First-principles data

Formula & Space group & Case & Functional & Result \\
\hline
monoclinic LiSbSe$_{2}$ & No. 8 & (010) slab, 11.2 Å film & HSE06@PBE & conduction band minimum below the vacuum level 4.3 eV \\
trigonal RuNi$_{2}$Si$_{6}$ & No. 164 & - & DFT-PBEsol & formation energy per atom -0.4 eV per atom \\